interstitial In near the interface of amorphous HfO2 on amorphous In3GaZn2O8, 6.2 Å into the amorphous In3GaZn2O8 from interface 2, bonded to 6 O at charge +3 by HISS (remark: one site in one model; shallow levels aren't counted; includes a wider rearrangement of the stack; the defect moves or rebonds away from this site) → q for E_VBM ≤ EF ≤ E_CBM in a-In3GaZn2O8 3 e
NbAl3 (niobium trialuminide) in I4/mmm, interstitial S atom, most stable position, S coordination: 3 Al + 2 Nb by r2SCAN → ħω_min of the three S normal modes (frozen host) 38 meV, S vibrational energy ħω (middle of three modes, frozen host lattice) 59 meV, highest vibrational mode energy ħω of S (host atoms fixed) 62 meV
ordered Hf0.5Zr0.5O2 in Pc, Ta–Ga complex (Ta_Hf–Ga_Hf), polar orthorhombic phase, Hf and Zr in alternate (001) planes, charge -1, spin 1/2, about C1 symmetry, nucleus: O with 1 Ta at 2.04 Å, 1 Zr at 2.13 Å and 1 Hf at 2.15 Å, 2.04 Å from the atom with the most spin by HSE06 → isotropic ¹⁷O hyperfine constant A_iso 4.12 MHz, electron–nuclear dipolar coupling constant T for ¹⁷O (A∥ = A_iso + 2T) -3.73 MHz, ¹⁷O CQ 2.57 MHz, asymmetry parameter η 0.12, atomic spin population (Voronoi partitioning) 0.043 electrons, PAW-sphere s spin population of the atom -0.001 electrons
Si2N2O in Cmc21, B on Si's site next to O on N's site, charge +1, spin 1/2, about C1 symmetry, nucleus: N with 1 B at 1.55 Å and 2 Si at 1.82 to 1.84 Å, with the most spin by HSE06 → p-orbital spin population in the atom's PAW sphere 0.524 electrons